Task: estimate the r²SCAN+U result for monoclinic V3O4F2 (#4).
Answer: average QTAIM charge of V 2.07 e, average QTAIM charge of O -1.16 e and average QTAIM charge of F -0.78 e

Task: estimate the r²SCAN result for trigonal Ag3In4 (#147).
Answer: average QTAIM charge of Ag -0.36 e and average QTAIM charge of In 0.27 e